First-principles data

| crystal | case | theory | remark | lg(k_des/s⁻¹) for gaseous product desorption, T = 250 °C | log10 of the reaction probability at 250 °C |
|---|---|---|---|---|---|
| amorphous SiO2 surface bearing 4.1 OH groups per nm² | reaction O-H* + AlMe3 → O-AlMe2* + CH4 (AlMe3 = trimethylaluminium) at a full inhibitor layer of bis(dimethylamino)dimethylsilane (bound by SiMe2(NMe2)2 + H* → SiC4H12N* + C2H7N; 2.1 per nm²), less one molecule per cell,, 1.45 nm² cell, gas at 10 Pa | transition-state theory on r2SCAN+rVV10 | not checked against measurements; one patch of a glass that a learned potential made; the reference layer relaxed to a lower form; the slab has a lower form; with estimated vibrations | 12.2 | -1.1 |